DFT results

According to PBE, Rh2Pt6B (space group Fm-3m) has a V/N of 14.7 Å³/atom. At the r2SCAN level, LiHS (space group Pnma) shows a density ρ of 1.41 g/cm^3, a decomposition energy ΔEd (compound minus competing phases) of -28 meV atom⁻¹ and an energy of cohesion of 3.16 eV per atom. When LiHS (P42/mmc) is measured, the density is 1.38 g/cm³. At the DD-r2SCANH with spin-orbit coupling level, K3BaCu7S6 (space group C2/m) shows a computed band gap of 1.21 eV. According to PBE, NaOCN (space group Pnma) has a density ρ of 1.85 g/cm^3, a decomposition energy ΔEd (compound minus competing phases) of 18 meV atom⁻¹ and an energy of cohesion of 5.28 eV per atom. At the r2SCAN level, PaCoGe (space group F-43m) shows an average sound velocity vm of 2.58 km s⁻¹, a highest acoustic velocity v_max over all propagation directions of 5.24 km s⁻¹, a lowest elastic wave velocity along any direction of 1.92 km s⁻¹, a longitudinal acoustic impedance of the polycrystalline aggregate of 49.2 MRayl and a Cahill–Watson–Pohl κL,min at room temperature of 0.68 W m⁻¹ K⁻¹. According to r2SCAN, ThV2Ge2 (space group I4/mmm) has a density ρ of 8.45 g/cm^3, an energy of cohesion of 5.19 eV per atom and a DOS at EF of 0.487 per eV per atom. According to r2SCAN+U, CdFeF5 (space group C2/c) has a V/N of 14.2 Å³/atom. At the r2SCAN+rVV10, Reuss's bound at 300 K level, BaS2 (space group C2/c) shows a r2SCAN Reuss-averaged bulk modulus at room temperature of 38 GPa. At the r2SCAN+rVV10 level, HgF2 (space group Pnma) shows a formation energy per atom of -1.66 eV per atom. Measurements on HgF2 (Fm-3m) find a formation enthalpy of -400 kJ/mol (298 K). According to r2SCAN+rVV10, LiTlTe (space group P4/nmm) has a V/N of 28.1 Å³/atom. At the HSE06 level, SnO (space group Pca21) shows a computed band gap of 2.34 eV. Measurements on SnO (P4/nmm) find a band gap of 0.7 eV (indirect, optical absorption). At the r2SCAN+U fit to orders, mean field level, NaMnF3 (space group I4/mcm) (transition: Néel) shows a mean-field Néel temperature T_N from energy mapping of 112 K.